First-principles data

Calculations on the etch step (*Si)GeHCl2 → *SiH + GeCl2(g) (GeCl2 leaving) on Si(111) with a single hydrogen atom chemisorbed on each first-layer silicon atom (1.15 nm² surface cell) with r2SCAN+rVV10 yield an outward dipole moment of the cell at the TS relative to the unreacted surface of -0.11 e Å, a Hirshfeld (stockholder) charge of the reacting silicon atom in the activated complex of 0.07 e, a Hirshfeld (stockholder) charge of the reacting germanium atom in the activated complex of 0.22 e, a Hirshfeld (stockholder) charge of the reacting hydrogen atom in the activated complex of -0.08 e and an outward dipole difference per cell, μ$_{final}$ − μ$_{initial}$, between the surfaces after and before the step, with any gaseous product desorbed of 0.31 e Å.
Calculations on the etch step (*O)3SiF + CH3F(g) → (*O)2SiF2 + *OCH3 (CH3F breaking the Si-O back bond) on amorphous SiO$_{2}$ surface bearing 4.1 OH per square nanometer (site: Si, initial bonds: F 1.58 Å, O 1.60 Å, O 1.61 Å, O 1.63 Å, bond broken: 1.63 Å, cell area: 1.45 nm²) with r2SCAN+rVV10 (remark: one patch of a glass that a learned potential made; one site of one small amorphous model; the reference surface relaxed to a lower form; the surface is metastable, as it has a lower form) yield an outward supercell dipole with surface-bound products minus that of the starting surface of -0.07 e Å.